Simulation summary

According to PET-OMAD-S+D3(BJ) (machine-learned potential), the (11-20) face of CuPt-ordered AlAs2Ga (4.0 Å thick film) has a surface formation energy of 0.9 J m-2.

According to PBE, the (11-20) face of As3Mg2Sn2 (R3m, #160) (8.1 Å thick film) has an E_vac − E_CBM of 4.0 eV.

At the revPBE level, the (11-20) face of CdMgSSe (P3m1, #156) (12.5 Å thick film) shows a calculated direct gap E_g,dir of 2.009 eV.

According to r2SCAN, C5Ti8 (R-3m, #166) has an a of 6.120 Å and a unit-cell edge length c of 14.85 Å. As measured, it has a = 6.115, c = 14.9 Å (trigonal ordered).

According to PBE+D3(BJ), Cl2ORu (Immm, #71) has a volume of 18 Å3/atom.

At the PBEsol level, CuNiSn8 (C222, #21) shows an E_form of -0.1 eV/atom.

At the TPSS level, Ta_Zr in Se2Zr (P21/c, #14) (12.5% Ta substitution) (remark: doubtful: the moment doesn't fit the electron count, so bands are partly filled on this k-mesh) shows a net spin magnetisation per cell of 0.764 μ_B and a largest local magnetic moment (spin contribution) of 0.416 μ_B.

According to LDA, an ultrathin sheet of O3PdSe (P21/m, #11) (number of layers: 2) has an E_vac − E_VBM of 5.4 eV.

At the GFN1-xTB (tight binding) level, Co3PdSi4 (R3) shows a volume of 12 Å3/atom.

At the PBE level, the (11-20) face of CGe3 (P3m1, #156) (7.2 Å thick film) shows an E_vac − E_VBM of 4.4 eV.

According to r2SCAN, a neutral Al-on-As antisite (site 2 of 2) in Al5P2As3 (Imm2) (30-atom cell, from the pure elements) (remark: doubtful: it includes the strain energy of another functional's geometry) has an E_f of 4.3 eV.

According to GLLB-SC, S_O in zinc-blende OZn (on 1 of 16 sublattice sites) has a calculated largest gap near E_F of 2.035 eV and a calculated energy of the lowest unoccupied state relative to the highest occupied state of 2.035 eV. Experimentally, undoped OZn (zinc blende, F-43m) has a band gap of 3.27 eV.

At the LDA level, the (100) face of GeNi4Si (Pmn21, #31) (7.5 Å thick film) (remark: doubtful: it includes the strain energy of another functional's geometry) shows a surface formation energy of 2.3 J m-2.

According to PET-MAD-S 1.6 (machine-learned potential), Al5AsIn2P6 (Cm, #8) has an E_form of -0.6 eV/atom.

According to PBEsol, the (110) face of B2 CoFe (5.9 Å thick film) has a net magnetic moment μ of 2.2 μB/atom.

At the PBEsol level, the (11-20) surface of Ga3PAsSb (P3m1) (8.1 Å film) shows an E_vac − E_CBM of 4.1 eV.